Simulation summary

Calculations on the etch step *AlF + HF(g) → *AlF-F + H (on 1 N) (HF splitting its H-F bond) on AlN(0001) with 3/4 ML F, relative to top-layer Al (at a site with one Al that starts bonded to F at 1.67, N at 1.91, N at 1.93 and N at 1.93 Å, 1.00 nm² cell) with RPBE//r2SCAN+rVV10 (remark: not checked against measurements; other bonds change too; the polar slab has an unscreened field) yield a reaction energy of the same dissociation, from separated reactants to the lowest product found (bonding may differ from the equation) of -0.63 eV.